Simulation summary

When an O atom (bonded to 1 In, 1 Ga and 1 Zn at 1.84 to 2.12 Å) in low-density a-InGaZnO₄ (ρ = 5.24 g/cm³) (defect-free, quenched sample 1) is calculated with HSE06 on r2SCAN geometries (remark: such values missed their lab check; a learned potential made the glass; the sign means little, as η is near 1), the ¹⁷O C_Q is 4.33 MHz.

When an O atom (bonded to 2 In and 1 Ga; to 2 In and 2 Ga without the defect; 3.82 Å from the defect) at an O vacancy (charge +2; the missing O was bonded to 1 In, 2 Ga and 1 Zn; nearest metals Ga at 2.1 Å, Ga at 2.2 Å, In at 2.7 Å, Ga at 3.0 Å and Zn at 3.1 Å) in amorphous In-Ga-Zn oxide (In:Ga:Zn = 2:1:1) is calculated with HSE06 on r2SCAN geometries (remark: such values missed their lab check; a learned potential made the glass; includes a lasting rearrangement of the glass), the ¹⁷O C_Q is 3.86 MHz.